1. tetragonal Ta$_{4}$N$_{3}$ (I4/mmm, tetragonal), aluminum diffusion by exchange with a vacancy, ordered alloy, substitutional on the Ta site, paired with a Ta vacancy: PBEsol on r2SCAN geometries (remark: not checked against measurements) vacancy–solute binding energy, positive for attraction 0.12 eV
2. hexagonal ZrB$_{2}$ (zirconium diboride) (P6/mmm, hexagonal), ruthenium diffusion by exchange with a vacancy, substituting for Zr, as a complex with a vacant Zr site: RPBE on r2SCAN geometries (remark: not checked against measurements; may not be converged with the cell's size) vacancy–solute binding energy, positive for attraction 0.65 eV
3. TiN (Fm-3m), Ni migration by the vacancy mechanism, on N's site, paired with a vacancy of N: r2SCAN (remark: not checked against measurements) vacancy–solute binding energy, positive for attraction 0.03 eV
4. MoN (Pnma), Co migration by the vacancy mechanism, on Mo's site, paired with a vacancy of Mo, axes b < c < a: optB86b-vdW on r2SCAN geometries (remark: not checked against measurements; the perfect host can distort, which makes this less sure) vacancy–solute binding energy, positive for attraction -0.05 eV
5. IrO2 (P42/mnm), Al migration by the vacancy mechanism, on Ir's site, paired with a vacancy of Ir: r2SCAN (remark: not checked against measurements) vacancy–solute binding energy, positive for attraction -0.02 eV
6. NbC (Fm-3m), W migration by the vacancy mechanism, on Nb's site, paired with a vacancy of Nb: r2SCAN (remark: not checked against measurements) vacancy–solute binding energy, positive for attraction 0.22 eV
7. trigonal V$_{2}$N (divanadium nitride) (P$\bar{3}$1m, trigonal), cobalt diffusion by exchange with a vacancy, V-site substitutional–vacancy pair, vacancy also on the V site: RPBE on r2SCAN geometries (remark: not checked against measurements) vacancy–solute binding energy, positive for attraction 0.46 eV
8. MoSi2 (I4/mmm), Pt migration by the vacancy mechanism, on Si's site, paired with a vacancy of Si: RPBE on r2SCAN geometries (remark: not checked against measurements; may not be converged with the cell's size) vacancy–solute binding energy, positive for attraction 0.29 eV
9. orthorhombic NiSi (nickel monosilicide) (Pnma, orthorhombic), indium diffusion by exchange with a vacancy, at a Si lattice site with a paired Si vacancy, cell axes ordered b < a < c: PBEsol on r2SCAN geometries (remark: not checked against measurements) vacancy–solute binding energy, positive for attraction 0.20 eV
10. TiAlN2 (I41/amd), Ag migration by the vacancy mechanism, an ordered alloy, on N's site, paired with a vacancy of N: RPBE on r2SCAN geometries (remark: not checked against measurements) vacancy–solute binding energy, positive for attraction 0.97 eV
11. hexagonal MoC (molybdenum monocarbide) (P$\bar{6}$m2, hexagonal), aluminum diffusion by exchange with a vacancy, substituting for C, as a complex with a vacant C site: r2SCAN (remark: not checked against measurements) vacancy–solute binding energy, positive for attraction 0.31 eV
12. W2C (P-31m), Co migration by the vacancy mechanism, on W's site, paired with a vacancy of W: r2SCAN (remark: not checked against measurements) vacancy–solute binding energy, positive for attraction 0.30 eV
13. WSi2 (I4/mmm), Al migration by the vacancy mechanism, on Si's site, paired with a vacancy of Si: optB86b-vdW on r2SCAN geometries (remark: not checked against measurements; may not be converged with the cell's size) vacancy–solute binding energy, positive for attraction -0.18 eV
14. hexagonal TiB$_{2}$ (titanium diboride) (P6/mmm, hexagonal), silver diffusion by exchange with a vacancy, substituting for Ti, as a complex with a vacant Ti site: PBEsol on r2SCAN geometries (remark: not checked against measurements; may not be converged with the cell's size) vacancy–solute binding energy, positive for attraction 0.16 eV
15. cubic Al$_{3}$Sc (scandium trialuminide) (Pm$\bar{3}$m, cubic), chromium diffusion by exchange with a vacancy, substituting for Al, as a complex with a vacant Al site: RPBE on r2SCAN geometries (remark: not checked against measurements) vacancy–solute binding energy, positive for attraction -0.04 eV
16. trigonal Ta$_{2}$C (tantalum hemicarbide) (P$\bar{3}$m1, trigonal), aluminum diffusion by exchange with a vacancy, substituting for Ta, as a complex with a vacant Ta site: RPBE on r2SCAN geometries (remark: not checked against measurements) vacancy–solute binding energy, positive for attraction 0.57 eV